First-principles data

Ag2 Ga1 Sr4 (space group R-3m) by r2SCAN meta-GGA -> electrons per atom (filled shells, Ag 4d) 9.9, band centre from the Fermi level (filled shells, Ag 4d) -4.80 eV, electrons per atom (filled shells, Ga 4s) 1.7, band centre from the Fermi level (filled shells, Ga 4s) -5.51 eV, electrons per atom (filled shells, Ga 4p) 3.4, band centre from the Fermi level (filled shells, Ga 4p) -0.83 eV
Bi1 N1 Sc4 Sn1 (space group Cmcm) by r2SCAN meta-GGA -> elastic constant (C11) 177 GPa, elastic constant (C12) 42.9 GPa, elastic constant (C13) 38.7 GPa, elastic constant (C22) 173 GPa, elastic constant (C23) 43.3 GPa, elastic constant (C33) 176 GPa
rutile zinc fluoride by r2SCAN meta-GGA -> energy above hull 0.0 meV/atom, cohesive energy 3.67 eV/atom, density 4.96 g/cm³; vs experiment: cohesive energy = 244.8 kcal/mol (298 K, atomization enthalpy), density = 4.9 g/cm³ (tetragonal)
Na2 Np1 Rh1 Se4 (space group P2/m) by r2SCAN meta-GGA -> distance to the next valence band of its spin 0.24 eV
Br2 Cs1 F1 (space group P4/mmm) by r2SCAN+rVV10 -> bulk over shear modulus 3.04, longitudinal sound speed 2.75 km/s, transverse sound speed 1.31 km/s, mean sound speed 1.48 km/s, Debye temperature 138 K, minimum lattice thermal conductivity 0.30 W/(m K)
In2 Sc3 Zr3 (space group Pmmm) by r2SCAN meta-GGA -> volume 22.7 Å³ per atom
Ce1 Np2 Rb3 S6 (space group C2/m) by r2SCAN+rVV10 -> electron density of states mass 0.81 m_e, effective density of conduction states at 300 K 1.8e+19 per cm³, distance to the next conduction band of its spin 0.19 eV, distance to the conduction bottom of the other spin 0.32 eV, hole mass 18 m_e, hole density of states mass 10 m_e
Hf2 N1 Pd1 (space group Cmcm) by r2SCAN meta-GGA (remark: metallic, and in good metals electrons carry most of the heat) -> bulk over shear modulus 2.74, longitudinal sound speed 4.73 km/s, transverse sound speed 2.34 km/s, mean sound speed 2.63 km/s, Debye temperature 318 K, minimum lattice thermal conductivity 0.86 W/(m K)
Ba1 Ga1 Nb1 O5 (space group C2/c) by r2SCAN meta-GGA -> electron density of states mass 1.4 m_e, effective density of conduction states at 300 K 4.3e+19 per cm³, distance to the next conduction band 0.18 eV, hole mass 3.7 m_e, hole density of states mass 6.1 m_e, effective density of valence states at 300 K 3.8e+20 per cm³
Ag1 In2 Zn1 (space group Amm2) by r2SCAN meta-GGA -> plasma frequency 8.10 eV, rms Fermi velocity 13.1 ×10⁵ m/s, resistivity times mean free path 10.2 ×10⁻¹⁶ Ω m², lowest plasma frequency 7.27 eV, highest plasma frequency 8.76 eV, resistivity times mean free path along best axis 8.76 ×10⁻¹⁶ Ω m²
Sn2 Te3 (space group P-1) by r2SCAN + spin-orbit coupling -> valence spin splitting 0.00 meV, valence spin splitting coefficient α 0.00 eV Å, conduction spin splitting 0.00 meV, conduction spin splitting coefficient α 0.00 eV Å
MnGa2Al6 (space group P-62m) by r2SCAN meta-GGA -> width of hyperbolic range 0.00 eV, mean interband ε2 from 800 to 2500 nm 71